First-principles data

With r2SCAN+rVV10, we obtain for the Pt(111)/w-Al0.67Sc0.33N(0001)/Pt(111) capacitor in short circuit (8 cation planes thick, ordered alloy with zigzag chains of the rarer cation, fcc Pt strained to fit the film, abrupt single-domain model, with Ti in place of the metal of the electrode's first plane at its top interface, polarized away from the top interface, planes counted from the interface that the polarization points away from) (remark: not checked against measurements; an electrode reconstructed) an out-of-plane polar offset Δz(cation–anion) at cation plane 1 of 0.65 angstrom, an out-of-plane polar offset Δz(cation–anion) at cation plane 2 of 0.54 angstrom, an out-of-plane polar offset Δz(cation–anion) at cation plane 3 of 0.55 angstrom, an out-of-plane polar offset Δz(cation–anion) at cation plane 4 of 0.56 angstrom, an out-of-plane polar offset Δz(cation–anion) at cation plane 5 of 0.55 angstrom and an out-of-plane polar offset Δz(cation–anion) at cation plane 6 of 0.55 angstrom.